Simulation summary

monoclinic CaMgH4 in P21/m, no. 11 ((010) in-plane biaxial strain of -2.25%) was studied in PET-OMat-S (machine-learned potential) (remark: without LO-TO splitting), where its highest zone-center phonon frequency equals 1370 cm-1.
Within PET-MAD-S 1.6+D3(BJ) (machine-learned potential), Y3In5N8 in Cmm2 (remark: without LO-TO splitting) is found to have a highest zone-center phonon frequency of 590 cm-1.